First-principles data

Calculations on CsLiY₂O₄ in P6₃/mmc with r2SCAN yield a density of 4.73 g/cm³ and a cohesive energy of 5.70 eV/atom.
With PBE, we obtain for RePt₂ in I4/mmm a density of 20.87 g/cm³, an energy above competing phases of -29 meV/atom, a cohesive energy of 6.44 eV/atom and a states at Fermi level of 0.89 per eV per atom.
With r2SCAN+rVV10, we obtain for CsLuSe₂ in P6₃/mmc a density of 6.29 g/cm³, an energy above competing phases of -75 meV/atom and a cohesive energy of 4.65 eV/atom.
Calculations on GdNiAl₂ in Cmcm with r2SCAN yield a density of 6.22 g/cm³, an energy above competing phases of -25 meV/atom, a cohesive energy of 4.60 eV/atom and a states at Fermi level of 0.45 per eV per atom.
With r2SCAN, we obtain for NaSr₈N₄I₅ in P3̄m1 a density of 4.74 g/cm³, an energy above competing phases of 13 meV/atom and a cohesive energy of 3.58 eV/atom.
Calculations on tantalum oxyphosphate (TaO(PO₄)) in P4/n with r2SCAN yield a density of 5.84 g/cm³, an energy above competing phases of 20 meV/atom and a cohesive energy of 6.44 eV/atom.
Calculations on ZrCoGe in Pnma with r2SCAN yield a density of 7.90 g/cm³, an energy above competing phases of -54 meV/atom, a cohesive energy of 5.45 eV/atom and a states at Fermi level of 0.64 per eV per atom.
With r2SCAN, we obtain for RuPtAl₂ in P4/mmm a density of 10.68 g/cm³, an energy above competing phases of -22 meV/atom, a cohesive energy of 5.80 eV/atom and a states at Fermi level of 0.14 per eV per atom.
With PBEsol, we obtain for cesium lithium tungstate (CsLiWO₄) in P31c a density of 4.77 g/cm³.
Calculations on Cs2CuI3 in Cmcm with r2SCAN+rVV10 yield a density of 4.78 g/cm³, an energy above competing phases of 28 meV/atom and a cohesive energy of 2.92 eV/atom.
With r2SCAN, we obtain for CuAlGe in R3̄m a density of 5.61 g/cm³, an energy above competing phases of 127 meV/atom, a cohesive energy of 3.82 eV/atom and a states at Fermi level of 0.30 per eV per atom.
Calculations on Ba₂AcNbO₆ in R3̄ with r2SCAN yield a density of 6.83 g/cm³, an energy above competing phases of 14 meV/atom and a cohesive energy of 6.34 eV/atom.